Calculations on an O atom (bonded to 3 Ga and 1 Zn at 1.90 to 2.05 Å) in amorphous Ga-Zn oxide (Ga:Zn = 2:1) (defect-free, quenched sample 4) with HSE06 on r²SCAN geometries (remark: such values missed their lab check; a learned potential made the glass) yield an electric quadrupole coupling constant C_Q of the O-17 nucleus of 2.06 MHz.

With r²SCAN+rVV10//rev-vdW-DF2, we obtain for the reaction SiHCl3* → SiHCl2* + Cl* on Si-terminated Mo3Si(110) precovered with 3.0 CO per nm² (1.35 nm² cell) (remark: the same calculation in rev-vdW-DF2 missed its lab check on clean surfaces' barriers; DFT didn't follow the whole path; the clean surface's value is doubtful) a ΔΔE_TS (covered − clean, each vs. gas phase) of 0.05 eV.

Calculations on a C atom (bonded to 2 H, C and Si) of intact adsorbed (3-aminopropyl)triethoxysilane on (2×2)-O_hcp/Ru(0001) at θ_O = 0.25 (adsorbate coverage of 0.57 per nm²) with r²SCAN ΔSCF on r²SCAN+rVV10 geometries (remark: not checked against measurements) yield a core-level C 1s binding-energy shift (relative to C bonded to 2 H, C and Si in gaseous APTES, after adding the adsorbate-free surface's work function) of 0.55 eV, an initial-state part of the C 1s shift (relative to C bonded to 2 H, C and Si in gaseous APTES, after adding the adsorbate-free surface's work function) of 2.08 eV and a final-state (screening) part of the C 1s shift (relative to C bonded to 2 H, C and Si in gaseous APTES, after adding the adsorbate-free surface's work function) of -1.53 eV.

With HISS, we obtain for H_i defect in amorphous In-Y oxide, cation ratio In:Y = 5:1 (site-averaged) (remark: a learned potential made the glass; not checked against measurements; leaves out levels buried in the valence band, so may be too shallow; some of its traps are shallow in r2SCAN, and may ionise in a larger cell) a filled defect level E_d − E_CBM (Kohn-Sham), charge -1, as a hydroxyl beside two trapped electrons of -1.15 eV.

With PBEsol ΔSCF on r²SCAN+rVV10 geometries, we obtain for a Si atom (in C3H9Si; bonded to 3 C, and to O of the surface) of reacted SiMe3Cl (split into C3H10OSi (with OH from the slab, with no bond to the surface) and Cl (on Ga)) on GaN(10-10) with 1 ML of OH on Ga and 1 ML of H on N (1 ML = one per top-layer atom of that element) (adsorbate coverage of 1.01 per nm²) (remark: not checked against measurements; other products may be lower) a core-level shift (CLS) of Si 2p3/2 relative to the Si atom with 3 C and one Cl as nearest neighbors in the free Me3SiCl molecule of -1.66 eV.

Calculations on the reaction MoO2(acac)2* → MoO2(acac)* + acac* on Mo(110) precovered with 14.3 Zn per nm² (1.75 nm² cell, acac: acetylacetonate) with optB88-vdW//rev-vdW-DF2 (remark: the same calculation in rev-vdW-DF2 missed its lab check on clean surfaces' barriers; DFT didn't follow the whole path; it binds differently on the clean surface) yield a ΔΔE_TS (covered − clean, each vs. gas phase) of 4.98 eV.

Calculations on NH3(ads) on Ir(211) (1.6 CH3C5H4/nm² preadsorbed) (1.82 nm² surface supercell) with rev-vdW-DF2 (remark: this method missed its lab check on clean surfaces; the clean surface's cell may differ in width) yield a change in adsorbate binding energy from the clean surface (positive = weakened, negative = strengthened) of 0.29 eV.

With PBEsol ΔSCF on r²SCAN+rVV10 geometries, we obtain for a Si atom (in SiH4, which has no bond to the surface; bonded to 4 H) of reacted Si2H6 (split into H3OSi (with OH from the slab, on Ge) and H4Si (with no bond to the surface)) on OH/H-terminated Ge(100)-(2×1) (one of each per dimer, all OH on the same side of the dimer row) (adsorbate coverage of 0.78 per nm²) (remark: its lab check passed, but had no case like this; other products may be lower) a Si 2p3/2 binding energy (referenced to the vacuum level of the adsorbate-free surface, calibrated to one measured line) of 105.32 eV.

Calculations on Cu(acac)2 adsorbed on Al-terminated θ-CuAl2(001) precovered with 15.9 Al per nm² (1.83 nm² cell, acac: acetylacetonate) with rev-vdW-DF2 (remark: this method missed its lab check on clean surfaces; a bond is so stretched that an adsorbate may be little more than its pieces; an adsorbed state may be short-lived; it may split as it lands; the surface itself rearranges; the clean surface was searched harder than the layer) yield a change in adsorbate binding energy from the clean surface (positive = weakened, negative = strengthened) of 0.32 eV.

With HSE06 on r²SCAN geometries, we obtain for InGaZnO4 (space group R3m) doped with 3.1×10²¹ cm⁻³ B on 25% of the Zn sites (periodically doped crystal, Ga and Zn segregated by layer, neutral dopants in a C_s configuration, cell held at the pristine r2SCAN size and shape, no spin-orbit interaction) (remark: not checked against measurements) a calculated bandgap of the undoped material of 2.996 eV.

With rev-vdW-DF2, we obtain for the band of the O-H stretch of hydrogen-bonded OH bonded to Si (the lower in wavenumber of 2 such; one mode per cell) at the reacting site after the step O-H* + RuCpEt(CO)2 → O-Ru(C5H5)(CO)2* + C2H6 on SiO2(101) (α-cristobalite, 4.9 single silanols/nm²) (1.6 nm² supercell) (remark: not checked against measurements; the product may have lower forms) an out-of-plane IR intensity per cell of 26 km/mol.

With r²SCAN+rVV10, we obtain for the antipolar Pbca phase of HfO2 with In substituted on 6.25% of the cation sites and 1.56% of the O sites vacant for charge compensation (polar-phase (001) in-plane lattice, ε_∥ = +2%, this phase in its lowest-energy epitaxial orientation, single quasirandom Hf30In2O63 supercell) (remark: not checked against measurements) a smallest pseudocubic lattice constant of 4.930 Å, an intermediate pseudocubic lattice parameter of 5.129 Å and a longest pseudocubic lattice constant of 5.337 Å.

Calculations on N on O's site next to a vacancy of In in InGaZnO4 (space group P2/m) (Ga and Zn ordered in rows, charge -1, spin 1/2, on the In site with 6 O at a mean 2.19 Å and the O site with 1 Ga and 3 In at a mean 2.15 Å, about C1 symmetry, nucleus: Zn with 4 O at 1.93 to 2.10 Å, 2.92 Å from the atom with the most spin) with DD-PBE0 on HSE06 geometries (remark: this charge is never the stable one) yield a C_Q(⁶⁷Zn) of 21.0 MHz and a Voronoi spin population of the atom of 0.001 electrons.

With HSE06, we obtain for a molybdenum dopant on an aluminum site (Mo_Al) in wurtzite AlN (charge state +2, total spin 1/2, point group approx. Cs) a total aluminum spin population of 0.07 electrons, a total molybdenum spin population of 0.76 electrons and a total nitrogen spin population of 0.17 electrons.

Calculations on a tungsten dopant on an aluminum site (W_Al) in normal spinel MgAl2O4 with r²SCAN yield a nearest-neighbour W–O distance, charge state -1 of 2.16 Å and a Δr(W) from the lattice site, q = -1 of 0.02 Å.

With LAK + defect scattering theory, we obtain for O at a vacancy of Pd near Pd on Al's site in cubic PdAl (space group P213) (remark: not checked against measurements; another form has nearly the same energy) a dρ_0/dc (c → 0) of 65.1 μΩ cm per at.%.

Calculations on dissolved Sb in V2N (space group P-31m) (rich limits set by the pure elements or spontaneous vacancies, ignoring other compounds) with optB86b-vdW on r²SCAN geometries (remark: the same calculation in r2SCAN missed its lab check; this route is in doubt) yield an equilibrium E_a for V-vacancy-assisted diffusion from the ground-state site, V-rich of 4.86 eV and an equilibrium activation energy Q for diffusion via V vacancies in the N-rich limit, measured from its lowest-energy site of 3.22 eV.

Calculations on polar orthorhombic (Pca21) HfO2 with Mg on 3.12% of the cation sites and W on 3.12% of the cation sites (stress-free, one quasi-random Hf30MgWO64 cell) with r²SCAN yield an orientationally averaged static dielectric constant, clamped cell of 22.5, a static dielectric constant along the long a axis at fixed strain of 19.8, a constant-strain static dielectric constant, b-axis component of 24.3 and a static k value along the polar c axis at fixed strain of 23.4.

With r²SCAN+rVV10, we obtain for the Ba4Zr3O10 member of the Ruddlesden-Popper homologous series (film, (001) orientation, +2% biaxial strain, space group No. 64 (Cmce)) (remark: not checked against measurements) an effective coordination number (ECN) of zirconium of 6, a greatest distance of any Zr atom from its ideal site of 0.06 Å and a greatest distance of any O atom from its ideal site of 0.10 Å.

With HSE06, we obtain for a mercury dopant on a tin site (Hg_Sn) in rutile SnO2 (space group P42/mnm) (charge -1, spin 1/2, about C2h symmetry, nucleus: Sn with 6 O at 1.97 to 2.08 Å, 3.22 Å from the atom with the most spin, mean of 2 alike) (remark: the isotropic part lacks core polarization) an A(¹¹⁹Sn) principal value (smallest in magnitude) of 70.1 MHz, an intermediate-magnitude principal component of the tin-119 hyperfine interaction of 71.8 MHz and a largest-magnitude principal value of the ¹¹⁹Sn hyperfine tensor of 72.1 MHz.

Calculations on a lithium–lithium defect pair (Li_Ga–Li_i) in β-Ga2O3 (charge -1, on the Ga site with 6 O at 1.94 to 2.08 Å, atom: Li with 4 O at 1.80 to 1.99 Å, 1 Li at 2.16 Å and 1 Ga at 2.33 Å, part of the defect) with r²SCAN yield a net Bader charge on Li in the ground state of 0.82 e.

With r²SCAN + T-matrix and Boltzmann transport, we obtain for interstitial C in monoclinic HfO2 (space group P21/c) (neutral, 1e20 defects/cm³) (remark: this method missed its lab check; the host's anharmonic force constants fit less well than usual; its structure depends on the supercell's size) an average defect scattering rate of 1.5 THz phonons from the force-constant difference alone of 2.3 ns⁻¹, an average defect scattering rate of 2 THz phonons from the force-constant difference alone of 6.3 ns⁻¹, an average defect scattering rate of 3 THz phonons from the force-constant difference alone of 38 ns⁻¹, an average defect scattering rate of 4 THz phonons from the force-constant difference alone of 64 ns⁻¹, an average defect scattering rate of 6 THz phonons from the force-constant difference alone of 96 ns⁻¹ and an average defect scattering rate of 8 THz phonons from the force-constant difference alone of 100 ns⁻¹.

Calculations on an unsupported 6-cation-layer slab model of the rutile (P42/mnm) TiO2 (110) surface (p(2×1), clean surfaces, 1 Hf on Ti sites per 38 Å², dopants one cation layer below the surface) with LDA on r²SCAN+rVV10 geometries (remark: the same calculation in r2SCAN+rVV10 missed its lab check) yield a segregation energy from the film's middle (negative if favorable) of -0.027 eV per Hf.

With LDA, we obtain for K_Sr–V_O co-doped perovskite SrZrO3 (2 K_Sr and 1 V_O in 8 formula units) (lowest in energy of the configurations tested, no applied stress, space group Pm, referred to pseudocubic axes a ≤ b ≤ c) (remark: not checked against measurements; the cell is polar, so this may be a frozen ferroelectric's response; includes local shifts around the defects) a formal-charge ionic polarization of 3.4 μC cm⁻².

With r²SCAN ΔSCF on r²SCAN+rVV10 geometries, we obtain for a surface Ta atom (bonded to 10 Ta, and to B of the adsorbate; level with the adsorbate-free surface's top heavy atom; Ta-Ta 2.80 to 3.33 Å, Ta-adsorbate B 2.72 Å) beside reacted BCl3 (split into BCl (on Ta) and 2 × Cl (on Ta)) on adsorbate-free Ta (110) facet (adsorbate coverage of 0.81 per nm²) (remark: its lab check passed, but had no case like this; other products may be lower) an E_B(Ta 4f7/2) (E_F = 0, calibrated to one experimental line) of 22.02 eV, a Ta 4f7/2 relative binding energy (substrate line set to zero) of 0.45 eV, an initial-state contribution to the Ta 4f7/2 core-level shift relative to the substrate peak of 0.57 eV and a Ta 4f7/2 final-state shift vs. the substrate line of -0.12 eV.

With r²SCAN-D4//ωB97X-D3(BJ), we obtain for the reactant-side complex along the gas-phase abstraction path from Zn(C2H5)2 + NH2 to Zn(CH3CH)(C2H5) + NH3 (2S+1 = 2) (remark: not checked against measurements) an enthalpy relative to the separated reactants at 298 K of -105.6 kJ/mol.

With r²SCAN, we obtain for a Ga atom (neighbours O at 1.92, 1.95, 1.99 and 2.00 Å; H at 1.63 Å; nearest metal In at 3.23 Å; 1.63 Å from the defect) at interstitial H (charge -1; as H on metal; nearest metals Ga at 1.6 Å, In at 2.9 Å, In at 3.1 Å, Zn at 3.2 Å and In at 3.3 Å) in amorphous mixed oxide of indium, gallium and zinc in the atomic proportions 10:1:1 (remark: not checked against measurements; a learned potential made the glass; the structure isn't a minimum in HSE06; usually not the lowest form at this charge; without the cell's charged background, about 0.2 eV higher per unit of positive charge; with the core hole its sign may differ) a Ga 1s binding energy shift in the initial-state approximation, relative to the Ga mean in the pristine film of -0.02 eV and a change in the atom's initial-state Ga 1s binding energy on introducing the defect of -0.41 eV.

Calculations on a regular Si-Si bond with added S near the interface of SiO2 on Si0.5Ge0.5(001) strained to Si (1.6 Å into the Si0.5Ge0.5 from interface 1) with HSE06 (remark: one site in one model; shallow levels aren't counted) yield a charge state with the lowest formation energy at every Fermi level in the Si0.5Ge0.5 gap of 0.00 e.

With RPBE on r²SCAN geometries, we obtain for Nb migration by the interstitial mechanism in RuSi (space group Pm-3m) (remark: not checked against measurements; a lower path may be missing) a migration barrier within the (100) plane of 2.19 eV, a barrier to long-range 3D migration of 2.21 eV, a solution energy at the highest saddle point, relative to bulk Nb of 8.58 eV and an activation energy for migration as a true interstitial, with no stop on a host atom's site of 1.17 eV.

Calculations on interstitial O close to the a-Al2O3/(-201)-oriented β-Ga2O3 interface (0.7 Å into the β-Ga2O3 from interface 1, bonded to 3 Ga at charge +1, bonded to 3 Ga at charge -2) with HSE06 (remark: one site in one model; the defect moves or rebonds away from this site; this method missed its lab check) yield a vertical level above valence band of β-Ga2O3 (charge +1 to 0) of 3.12 eV, a reorganisation energy released in charge state 0 after vertical charge transition from +1 of 1.78 eV and a mass-weighted atomic displacement on charge capture or emission, ΔQ (+1/0) of 3.0 amu^½ Å.

With ωB97X-D3(BJ), we obtain for gaseous Ti(OMe)4(OMe2) (name: (dimethyl ether)tetramethoxotitanium) a zero-point vibrational energy of 6.821 eV.

Calculations on WF6 on the clean SrO-terminated tetragonal SrTiO3(001) surface (not dissociated, surface concentration 0.83E14 cm-2) with r²SCAN+rVV10 (remark: the real surface's reconstruction is left out) yield a surface distortion energy of 1.47 eV, an adsorbate preparation energy of 3.65 eV, an interaction energy of the strained adsorbate and surface in the distortion/interaction analysis of -9.69 eV and a nonlocal correlation contribution to the adsorption energy (dispersion) of -0.37 eV.